{"formula": "Sc_Al–V_N complex at the 180° (11-20) domain wall in wurtzite AlN", "case": "armchair inversion domain boundary, charge state +1, defect pair at (0.333, 0.667, 0) and (-0.333, 0.333, 0) in the nonpolar parent cell, wall area 107 Å² per pair", "xc": "r²SCAN+rVV10", "remark": "not checked against measurements; uncorrected for its images' field, which can attract the wall", "binding energy of the defect to the domain wall, positive for attraction [eV]": 0.294, "defect energy offset between the two domains, magnitude [eV]": 0.000}
{"formula": "GaN(10-10) surface without adsorbates", "case": "reaction NH3(g) → NH2* + H* (dissociative adsorption; NH2 goes to the Ga atom and H to the N atom) at two top atoms that surface each other across a trough (bare Ga and bare N), periodic surface cell, 1.32 nm²", "xc": "r²SCAN+rVV10", "N–Ga distance for the bond formed in the reaction, in the product [Å]": 1.90, "H–N distance for the bond formed in the reaction, in the product [Å]": 1.04}
{"formula": "bond scission of adsorbed CH3C(CH2)OH that gives CH2C(CH2)OH* and H* on nickel (111)", "xc": "harmonic transition-state theory on rev-vdW-DF2", "remark": "this method missed its lab check on barriers", "log10 of the forward rate coefficient in s⁻¹ at 200 °C": 7.1, "log10 of the forward rate coefficient in s⁻¹ at 300 °C": 8.1, "log10 of the forward rate coefficient in s⁻¹ at 400 °C": 8.8, "log10 of the reverse rate coefficient in s⁻¹ per surface site at 300 °C, for unit coverages of the reacting species": 5.4, "log10 of the reaction probability per incident gas molecule at 300 °C": -0.2}
{"formula": "a-GaZnO (Ga:Zn = 2:1)", "case": "O vacancy holding one H (charge 0; as H on metal; the missing O was bonded to 2 Ga and 1 Zn; nearest metals Zn at 1.6 Å, Ga at 1.9 Å, Ga at 2.2 Å, Zn at 3.3 Å and Zn at 3.6 Å)", "xc": "LAK on r²SCAN geometries", "remark": "not checked against measurements; a learned potential made the glass; this form is never the stable one in HSE06", "root-mean-square width of the entire electron spin resonance spectrum arising from indium, gallium and hydrogen hyperfine interactions [mT]": 56.9, "standard deviation of the complete electron paramagnetic resonance line shape from hyperfine coupling to all indium, gallium and hydrogen nuclei but the single largest contributor [mT]": 13.4, "normalized participation ratio of the spin density (~170-atom cell)": 0.047}
{"formula": "an O vacancy with added H and F near the interface of amorphous HfO2 on amorphous In2O3", "case": "0.6 Å into the amorphous In2O3 from interface 1", "xc": "HSE06", "remark": "one site in one model; one charge is only metastable; the glass itself may hold the carrier; its depth differs with its charge; this method missed its lab check", "thermodynamic transition level ε(+2/0) relative to the valence band maximum of amorphous In2O3 [eV]": 2.97}
{"formula": "ZnInGaO4", "sg": "R3m", "case": "Er substitutional on In, ordered host, defect in charge state 0", "xc": "r²SCAN", "distance of the erbium atom from its nominal lattice position [Å]": 0.15}
{"formula": "gas-phase dissociative electron attachment e⁻ + AlH3(PMe3) → AlH3⁻ + PMe3", "xc": "B2GP-PLYP-D3(BJ)//ωB97X-D3(BJ)", "remark": "not checked against measurements", "thermochemical threshold at 0 K [eV]": 0.86}
{"formula": "L12 Al3Sc", "sg": "Pm-3m", "case": "Fe on Sc's site", "xc": "RPBE", "remark": "not checked against measurements", "Ω_rel [Å^3]": -9.2, "local magnetic moment on the solute atom [μB]": 2.4, "change in total magnetic moment due to the defect [μB]": 2.8, "formation energy sensitivity to equibiaxial tensile strain in the (001) plane, ∂E_form/∂ε [meV/%]": 74, "formation energy change per unit tensile strain under [100] uniaxial stress [meV/%]": 31}
{"formula": "gaseous HfCp(NMe2)3", "case": "name: (cyclopentadienyl)tris(dimethylamido)hafnium", "xc": "ωB97X-D3(BJ)", "zero-point energy correction [eV]": 9.005}
{"formula": "the gas-phase silylation Ir(acac)(CO)2 + SiH2Cl2 → Ir(SiHCl2)(CO)2 + Hacac", "case": "Hacac: acetylacetone (enol), acac: acetylacetonate", "xc": "ωB97M-V//ωB97X-D3(BJ)", "remark": "not checked against measurements", "molar reaction enthalpy ΔrH at T = 298 K [kJ mol⁻¹]": 103.2, "reaction free energy ΔG at 100 °C and 1 bar [kJ mol⁻¹]": 89.9, "reaction free energy ΔG at 200 °C and 1 bar [kJ mol⁻¹]": 86.4, "reaction free energy ΔG at 300 °C and 1 bar [kJ mol⁻¹]": 83.0, "reaction free energy ΔG at 400 °C and 1 bar [kJ mol⁻¹]": 79.6}
{"formula": "gas-phase dissociation ZrEtCl⁺ → ZrCl + C2H5⁺", "xc": "ωB97M-V//ωB97X-D3(BJ)", "remark": "not checked against measurements; a ground state's spin is unsure", "E_diss at 0 K [eV]": 4.68}
{"formula": "TaB2", "sg": "P6/mmm", "case": "Al substitutional on B", "xc": "r²SCAN", "partial charge on aluminum from Bader analysis [e]": 2.03, "atomic magnetic moment of aluminum [μB]": 0.0, "Ω_rel [Å^3]": 10.9, "closest Al-B contact [Å]": 1.97, "closest Al-Ta contact [Å]": 2.54}
{"formula": "amorphous SiO2 film on amorphous InGaZnO4", "case": "mean line of the regular Zn atoms inside the amorphous InGaZnO4 in a stack", "xc": "HSE06 ΔSCF", "remark": "one small model of the interface", "Zn 2p3/2 binding energy relative to the valence band maximum of amorphous InGaZnO4, calibrated to one measured peak [eV]": 1019.20}
{"formula": "stack of MoS2, WS2 and WS2 (bottom to top) in AbA BaB CbC stacking", "case": "site order bottom to top, uppercase = anion, coherently strained layers", "xc": "optB86b-vdW", "remark": "not checked against measurements", "a-axis lattice constant [Å]": 3.166, "interlayer binding energy Eb per interface [meV/Å²]": 25.11, "potential step ΔV (upper minus lower vacuum) [mV]": 91.3, "out-of-plane dipole moment per unit area P_2D (positive upward) [pC/m]": 0.808}
{"formula": "a-TiO2 slab with 4.1 surface OH per nm²", "case": "reaction O-H* + MoCp2H2 → O-MoH2(C5H5)* + CpH (MoCp2H2 = bis(cyclopentadienyl)dihydridomolybdenum), simulation cell cross-section 1.46 nm²", "xc": "optB88-vdW//r²SCAN+rVV10", "remark": "r2SCAN+rVV10 missed its lab check on barriers; a lower path may exist; one patch of a glass that a learned potential made", "transition-state energy relative to the adsorbed state [eV]": 1.30, "transition-state energy relative to the separated reactants [eV]": -0.20}
{"formula": "single gas-phase pair of neutral Cl and Br atoms", "case": "lowest-energy state found, classical scattering from the repulsive branch, as a function of c.m. collision energy", "xc": "scalar-relativistic MP2", "remark": "not checked against measurements", "cross section for momentum transfer at an energy of 100 eV [Å²]": 3.88, "cross section for momentum transfer at an energy of 300 eV [Å²]": 2.30, "cross section for momentum transfer at an energy of 1000 eV [Å²]": 1.11}